Si2W in I4/mmm, #139, C11b phase, under uniaxial tensile stress along [001]
functional: DFT-r2SCAN
remark: past the first instability in r2SCAN
bond distance r_W–Si (bond with the largest elongation, ε_tensile = 10%): 2.906 angstrom
bond distance r_W–Si (bond with the largest elongation, ε_tensile = 12.5%): 2.988 angstrom
bond distance r_W–Si (bond with the largest elongation, ε_tensile = 15%): 3.077 angstrom
bond distance r_W–Si (bond with the largest elongation, ε_tensile = 17.5%): 3.167 angstrom
bond distance r_W–Si (bond with the largest elongation, ε_tensile = 20%): 3.264 angstrom